First-principles data

Pb$_{2}$AcNaSe$_{2}$S$_{2}$ [Imm2] by TASK => conduction-band effective mass 0.31 m0
BeLiNaGeSe$_{4}$ [I-4] by AM05 => conduction-band effective mass 0.71 m0
AgZn2AlSe4 [I-42m] by DFT-PBEsol => conduction-band effective mass 0.10 m0
Al$_{2}$SiTe [I-42d] by mBEEF (remark: doubtful) => conduction-band effective mass 0.37 m0
Sr3Ca3Ga4P8 [C2] by SCAN+rVV10 => conduction-band effective mass 0.42 m0
Bi$_{2}$Na$_{5}$Cs [P3m1] by mTASK => conduction-band effective mass 0.21 m0
MoSSe [R3m], sheet, 1 layer by r2SCAN+D3(BJ) => conduction-band effective mass 0.48 m0
CdSiSbAs [I2$_{1}$2$_{1}$2$_{1}$] by HSE12 => conduction-band effective mass 0.09 m0
Ge$_{3}$As$_{2}$P [C2/m] by HSE12s => conduction-band effective mass 0.37 m0
ZnCd$_{2}$Mg$_{2}$S$_{5}$ [Imm2] by HSE12s+SOC => conduction-band effective mass 0.22 m0
AuScBaS$_{3}$ [P2$_{1}$/m] by DFT (r2SCAN) (remark: doubtful: the gap is so narrow that the bands may be inverted) => conduction-band effective mass 0.42 m0
Ba2BiI [R-3m] by WC => conduction-band effective mass 0.38 m0
Ga$_{2}$TeSe$_{4}$ [I4/m] by DFT-PBEsol => conduction-band effective mass 0.20 m0
Hg$_{2}$MgTe$_{3}$ [Cmc2$_{1}$] by r2SCAN+SOC => conduction-band effective mass 0.06 m0
InScN$_{2}$ [P3m1] by N12 => conduction-band effective mass 0.22 m0
TiZr$_{2}$HfS$_{2}$O$_{6}$ [C2] by rMS-RPBEl (remark: doubtful) => conduction-band effective mass 5.54 m0